{"formula": "WMo", "sg": "Cmme", "case": "+0.75% biaxial strain in the (001) plane", "xc": "GGA-PBEsol", "volume [Å³ per atom]": 15.6}
{"formula": "TiCuAl₄ intermetallic", "sg": "Amm2, #38", "xc": "GGA-PBE", "volume [Å³ per atom]": 15.2}